DFT results

HSE06+SOC run on GaAs/Sn0.0625Ge0.9375 heterostructure grown on Ge(110) finished: valence band step from Sn0.0625Ge0.9375 to GaAs = -0.727 eV, calculated bandgap of GaAs = 1.306 eV, calculated bandgap of Sn0.0625Ge0.9375 = 0.482 eV
r²SCAN with HSE06 band edges run on PdBi2 on Ge(111) (remark: this method failed its lab check) finished: Schottky barrier to the conduction band = 0.64 eV, Schottky barrier to the valence band = 0.02 eV